Relaxed structures from a DFT study of randomly placed interstitial C atoms in CoSi2 (Fm-3m); 12.1 per 100 lattice sites, begun near sites of Co, with those atoms pushed between the sites instead

They can include metastable forms, forms that only their symmetry keeps from distorting, and reference structures, such as a clean host or a free molecule. Many lattices were held, and may come from another functional. Learned potentials proposed many of the starting structures, and made any amorphous part.

A periodic cell (25 C, 69 Co and 138 Si atoms), relaxed in PBEsol with the lattice free:
232
Lattice="5.5115 -8.1869 7.8724 -10.6393 -7.9666 -2.6589 8.4718 -8.5132 -10.9598" pbc="T T T"
Si -0.911 -15.192 -12.284
Co 5.578 -11.083 -11.073
Co 0.407 -16.679 -11.016
Co -2.189 -13.571 -11.008
C 2.962 -13.202 -10.899
Si -1.037 -15.191 -9.764
Si -0.831 -12.221 -9.773
Si -0.944 -17.874 -9.652
Si 1.645 -12.508 -9.741
Si 4.258 -12.516 -9.697
Si 6.936 -9.788 -9.726
Si 1.802 -17.968 -9.638
C -2.335 -16.577 -9.633
Si 4.585 -15.29 -9.625
Si 1.544 -15.306 -9.487
Si -3.64 -15.207 -9.487
Si -3.874 -12.535 -9.405
Si 4.486 -10.07 -9.394
Co 3.171 -16.543 -8.324
Co 0.364 -13.819 -8.314
Co -2.214 -13.664 -8.3
Co 5.526 -13.702 -8.332
Co 2.925 -11.263 -8.263
Co 0.707 -19.212 -8.189
Co 0.434 -11 -8.169
C 5.916 -9.622 -8.207
C -5.019 -12.411 -7.85
Si 7.427 -12.814 -7.182
C -2.865 -10.297 -7.202
Si -0.746 -17.857 -7.115
C 8.551 -11.368 -7.05
Si 1.843 -20.798 -6.96
Si 4.62 -20.712 -6.973
Si 4.627 -17.792 -7.04
Si 7.198 -15.27 -7.029
Si 4.363 -15.152 -6.95
Si -3.49 -15.135 -7.034
Si 9.984 -12.685 -7.009
Si -0.888 -12.432 -6.956
Si 1.878 -17.671 -6.921
Si 1.75 -15.143 -6.892
Si 4.315 -12.376 -6.88
Si 7.14 -10.063 -6.863
Si -1.085 -9.838 -6.863
Si 4.347 -9.803 -6.916
Si 4.316 -6.873 -6.917
Si 1.777 -12.613 -6.815
Si -3.4 -12.116 -6.832
Si 1.752 -9.826 -6.775
Si -6.412 -11.811 -6.733
Si -1.023 -14.913 -6.588
C -5.75 -10.225 -6.002
C 4.436 -19.293 -5.862
Co -2.125 -16.736 -5.879
Co 5.918 -13.674 -5.772
Co 0.7 -19.077 -5.643
Co 5.772 -16.435 -5.647
C 9.64 -13.84 -5.587
Co 0.408 -11.275 -5.602
Co 2.839 -8.332 -5.609
Co 8.325 -16.758 -5.458
Co 0.444 -16.455 -5.522
Co 3.114 -13.872 -5.445
Co 5.561 -10.958 -5.417
Co 5.382 -8.223 -5.425
Co 0.104 -8.746 -5.271
C -1.727 -14.085 -4.947
Si 12.316 -15.444 -4.691
Si 2.098 -23.291 -4.497
Si 7.347 -20.944 -4.465
Si 4.703 -20.699 -4.522
Si 1.922 -20.576 -4.455
Si 4.248 -17.941 -4.476
Si 1.692 -4.361 -4.455
Si -8.746 -9.051 -4.361
Si 9.689 -18.026 -4.276
Si -0.728 -12.686 -4.272
Si 9.955 -12.621 -4.275
Si 7.137 -12.353 -4.348
Si -6.299 -9.641 -4.343
Si -0.898 -17.841 -4.231
Si 1.884 -17.705 -4.176
Si 4.405 -15.208 -4.189
Si 9.43 -15.196 -4.238
Si 7.02 -15.073 -4.237
Si -3.439 -14.718 -4.202
Si 4.21 -12.251 -4.241
Si -3.537 -11.864 -4.162
Si 6.958 -9.785 -4.245
Si 1.599 -6.889 -4.21
Si 6.942 -18.406 -4.107
Si 1.785 -15.238 -4.063
Si 1.688 -12.425 -4.136
Si -6.561 -12.287 -4.05
Si 1.647 -9.793 -4.065
Si 4.131 -9.606 -4.124
Si 4.323 -6.892 -4.104
Si -3.621 -9.224 -4.011
Si -3.979 -6.757 -3.982
Si -1.008 -6.712 -3.975
Si -0.739 -15.299 -3.916
Si -1.303 -9.746 -3.869
C 6.082 -20.05 -3.417
C -1.787 -11.519 -3.343
Co 13.807 -16.724 -3.156
Co 0.409 -19.353 -3.05
Co 5.749 -16.699 -3.131
Co 11.159 -14.349 -3.082
Co 5.641 -13.468 -3.051
Co 8.671 -11.293 -3.085
Co -7.946 -10.748 -3.03
Co 3.102 -5.458 -3.014
Co -4.918 -13.315 -2.898
Co 2.939 -19.136 -2.767
Co -2.367 -16.421 -2.775
Co 3.12 -13.728 -2.825
Co 5.466 -10.829 -2.762
Co -5.161 -10.723 -2.81
Co 0.281 -8.198 -2.808
Co 5.833 -8.173 -2.781
Co 8.218 -13.75 -2.687
Co 2.941 -11.028 -2.675
Co 0.535 -13.893 -2.608
Co -2.511 -5.396 -2.644
Co -2.32 -8.004 -2.535
Co 3.16 -16.365 -2.359
Co -4.983 -8.142 -2.416
Si 7.353 -17.988 -1.835
Si -0.829 -17.794 -1.793
C 8.871 -16.797 -1.771
Si 7.269 -15.559 -1.8
Si 1.508 -4.114 -1.842
Si 1.851 -6.922 -1.707
Si 4.665 -17.941 -1.64
Si 9.686 -15.173 -1.582
Si 4.767 -15.002 -1.576
Si -3.835 -14.805 -1.624
Si 9.828 -12.66 -1.624
Si -1.136 -12.164 -1.642
Si 7.155 -9.753 -1.615
Si -9.185 -9.281 -1.627
Si -1.147 -14.838 -1.469
Si 6.973 -12.232 -1.525
Si -6.467 -12.016 -1.474
Si 1.648 -9.572 -1.46
Si 4.409 -6.893 -1.508
Si -0.852 -20.161 -1.355
Si 4.348 -12.4 -1.395
Si 1.638 -12.283 -1.422
Si -3.749 -12.045 -1.361
Si -6.675 -9.44 -1.431
Si -6.746 -6.861 -1.396
Si -0.869 -9.354 -1.267
Si -4.136 -4.141 -1.261
Si -1.338 -3.965 -1.27
Si 4.356 -9.625 -1.189
Si -3.49 -9.532 -1.24
Si -0.824 -6.555 -1.24
Si 2.102 -18.03 -1.094
Si 1.462 -15.451 -1.092
Si -3.823 -6.807 -1.128
C 0.822 -5.624 -0.785
C 0.529 -17.089 -0.57
Co 11.403 -14.166 -0.511
C 6.245 -15.266 -0.306
Co -2.62 -16.028 -0.219
Co -2.426 -13.44 -0.176
Co 0.192 -10.955 -0.207
Co -5.135 -10.59 -0.051
Co 2.891 -8.159 -0.121
Co 0.433 -13.564 -0.006
Co -2.097 -8.035 0.027
Co -5.534 -7.938 0.105
Co -2.502 -5.418 0.053
Co -0.137 -2.628 0.183
C 5.054 -10.395 0.454
Si -1.077 -17.344 0.6
Si 1.297 -4.316 0.75
Si 4.851 -15.635 0.915
Si 7.076 -12.335 0.924
Si 1.529 -6.737 0.928
C 8.648 -13.582 1.019
Si 4.268 -12.21 1.005
Si -3.97 -12.115 1.107
Si 1.553 -9.597 1.15
Si 6.645 -9.617 1.077
Si 4.23 -6.72 1.121
Si 7.292 -14.844 1.184
Si 2.056 -14.691 1.216
C 3.826 -14.131 1.249
Si -1.097 -12.166 1.157
Si -6.586 -11.962 1.221
Si 1.257 -17.5 1.293
Si -3.822 -14.762 1.256
Si 1.58 -12.084 1.311
Si -1.155 -9.608 1.302
Si -3.775 -9.24 1.291
Si -1.126 -4.223 1.393
Si 3.993 -9.301 1.511
Si -1.18 -6.774 1.51
Si -1.357 -15.124 1.573
Co 5.54 -13.729 2.293
Co 8.16 -10.771 2.276
Co 2.791 -5.236 2.306
C 1.712 -16.144 2.392
C 0.23 -9.121 2.429
Co 0.138 -13.57 2.539
Co -2.558 -13.227 2.494
Co -5.207 -13.348 2.583
C -2.562 -9.886 2.603
Co 0.401 -5.714 2.552
Co 2.884 -10.888 2.694
Co 5.504 -8.143 2.682
C -1.674 -16.273 3.105
Si 4.196 -6.485 3.607
Si 4.38 -12.249 3.843
Si 1.502 -12.358 3.861
Si -1.088 -12.234 3.919
Si 6.647 -9.902 3.916
Si 1.219 -9.611 3.886
Si -1.278 -9.376 3.855
Si -3.963 -14.756 3.953
Si 3.81 -9.145 4.026
Si -0.894 -14.962 4.106
Si 1.277 -6.854 4.242
C 6.012 -11.608 4.548
C 2.985 -7.502 4.6
Co -2.437 -13.684 5.153
Co 2.596 -10.901 5.208
Co -0.089 -10.829 5.288
Co 5.645 -8.24 5.276
Si 4.256 -9.712 6.386
